First-principles data

At the RPBE ΔSCF on r2SCAN+rVV10 geometries level, a Sb atom (in H2Sb; bonded to 2 H, and to 3 Cu of the surface) of reacted SbH3 (split into H2Sb (on Cu) and H (on Cu)) on Cu(111) (clean surface) (surface concentration Γ = 1.14 nm⁻²) (remark: not checked against measurements; other products may be lower) shows a work-function-corrected Sb 3d5/2 binding energy shift vs. Sb with 3 bonded H neighbours in SbH3 vapour (Φ of the adsorbate-free surface added) of -2.73 eV.